Simulation summary

* gaseous As(OEt)3, name: triethoxyarsine: PBE0-D3(BJ)//ωB97X-D3(BJ) (remark: not checked against measurements; the ion is at best metastable) adiabatic electron affinity -0.17 eV, anion vertical detachment energy 1.87 eV
* gaseous ZrCp(NH2)3, name: triamido(cyclopentadienyl)zirconium: PBE0-D3(BJ)//ωB97X-D3(BJ) (remark: not checked against measurements; more diffuse functions might bind the anion more; the ion is at best metastable) adiabatic electron affinity -0.39 eV, anion vertical detachment energy 0.10 eV
* gaseous AsH2(OH), name: hydroxyarsine: PBE0-D3(BJ)//ωB97X-D3(BJ) (remark: not checked against measurements; more diffuse functions might bind the anion more; the ion is at best metastable) adiabatic electron affinity -0.33 eV, anion vertical detachment energy 0.27 eV
* gaseous TeEt2, name: diethyltellurium: B2GP-PLYP-D3(BJ)//ωB97X-D3(BJ) (remark: not checked against measurements; the ion is at best metastable) adiabatic electron affinity (the anion is in loosely held pieces) -0.31 eV, anion vertical detachment energy (the anion is in loosely held pieces) 1.77 eV